Computed values

According to r²SCAN, CaEuZr2O6 (space group Pmc21) has a mass density of 5.87 g/cm^3, an energy relative to the most stable decomposition products of 4 meV atom⁻¹ and a cohesive energy Ec of 6.85 eV per atom. At the PBE level, Lu4C3N6Cl6 (space group C2, monoclinic) shows a mass density of 3.95 g/cm^3, an energy relative to the most stable decomposition products of 6 meV atom⁻¹ and a cohesive energy Ec of 5.64 eV per atom. At the r2SCAN+U level, BaCrSi2O6 (space group I4/mmm) shows a mass density of 3.99 g/cm^3 and an energy relative to the most stable decomposition products of 7 meV atom⁻¹. At the r2SCAN+rVV10 level, CaPtSb (space group Pnma) shows a mass density of 8.97 g/cm^3, an energy relative to the most stable decomposition products of -80 meV atom⁻¹, a cohesive energy Ec of 4.79 eV per atom and an electronic density of states at the Fermi level N(EF) of 0.42 per eV per atom. At the r2SCAN+rVV10 level, BiCuSeCl2 (space group Pnma) shows a mass density of 6.13 g/cm^3, an energy relative to the most stable decomposition products of 23 meV atom⁻¹ and a cohesive energy Ec of 3.16 eV per atom. According to r2SCAN+U, Mo2CrTlO8 (space group Pnma, orthorhombic) has a mass density of 5.14 g/cm^3 and an energy relative to the most stable decomposition products of -11 meV atom⁻¹. According to r²SCAN, Pb3MgCa5 (space group P6_3/mcm, hexagonal) has a mass density of 5.24 g/cm^3, an energy relative to the most stable decomposition products of 78 meV atom⁻¹, a cohesive energy Ec of 2.88 eV per atom and an electronic density of states at the Fermi level N(EF) of 0.25 per eV per atom. At the r2SCAN+U level, Mn7Li15SbO24 (space group C2, monoclinic) shows a mass density of 4.10 g/cm^3 and an energy relative to the most stable decomposition products of 19 meV atom⁻¹. At the r²SCAN level, ScNa2RbF6 (space group R3, rhombohedral) shows a mass density of 3.23 g/cm^3, an energy relative to the most stable decomposition products of 30 meV atom⁻¹ and a cohesive energy Ec of 4.74 eV per atom. At the PBE level, In4Pd5Tm (space group R-3m, rhombohedral) shows a mass density of 10.42 g/cm^3, an energy relative to the most stable decomposition products of 6 meV atom⁻¹ and an electronic density of states at the Fermi level N(EF) of 0.36 per eV per atom. According to r²SCAN, Re3MoHf2 (space group Ama2, orthorhombic) has a mass density of 16.18 g/cm^3, an energy relative to the most stable decomposition products of -3 meV atom⁻¹, a cohesive energy Ec of 7.21 eV per atom and an electronic density of states at the Fermi level N(EF) of 0.84 per eV per atom. According to r²SCAN, Sr7Mn2O10 (space group R-3m) has a mass density of 4.90 g/cm^3, an energy relative to the most stable decomposition products of 93 meV atom⁻¹ and a cohesive energy Ec of 5.24 eV per atom.